AcB3O6 [C2/c, No. 15] by r2SCAN => average volume per atom 11 Å³ per atom